[LDA on r²SCAN+rVV10 geometries] free-standing HfO2 slab (parent phase: antipolar orthorhombic Pbca, orientation: (001), cation layers: 6), indexed on a 10.0 × 5.2 × 5.0 Å cell, bare, doped with 2 N for O and 1 O vacancy per 52 Å² cell, dopants in the second cation layer (remark: the same calculation in r2SCAN+rVV10 missed its lab check; includes a move of the O vacancy to the surface; includes a rearrangement of a face with the dopants in the middle): dopant segregation energy with respect to the film centre (negative if favourable) = -0.551 eV per N
[one-shot HSE06 on r²SCAN+rVV10 orbitals and geometries] a free-standing (110) film of 6 cation layers cut from rutile (P42/mnm) GeO2, 2×1 cell, bare, doped with 2 N for O and 1 O vacancy per 36 Å² cell, dopants in the second cation layer (remark: the same calculation in r2SCAN+rVV10 missed its lab check): dopant segregation energy with respect to the film centre (negative if favourable) = -0.260 eV per N
[r²SCAN on r²SCAN+rVV10 geometries] isolated TiO2(101) slab of 6 cation layers cleaved from bulk anatase (I41/amd), 2×1 cell, bare, doped with 1 N for O and 1 F for O per 39 Å² cell, dopants in the second cation layer (remark: the same calculation in r2SCAN+rVV10 missed its lab check): dopant segregation energy with respect to the film centre (negative if favourable) = -0.029 eV per N
[r²SCAN on r²SCAN+rVV10 geometries] free-standing Hf0.5Zr0.5O2 slab (parent phase: antipolar orthorhombic Pbca, orientation: (001), cation layers: 6), indexed on a 10.0 × 5.2 × 5.1 Å cell, Hf and Zr in alternate planes, bare, doped with 2 N for O and 1 O vacancy per 53 Å² cell, dopants in the outermost cation layer (remark: the same calculation in r2SCAN+rVV10 missed its lab check; includes a lasting rearrangement of the host; the doped film is only metastable with the dopants in the middle; includes a lasting rearrangement of the host with the dopants in the middle; includes a rearrangement of a face with the dopants in the middle): dopant segregation energy with respect to the film centre (negative if favourable) = -0.451 eV per N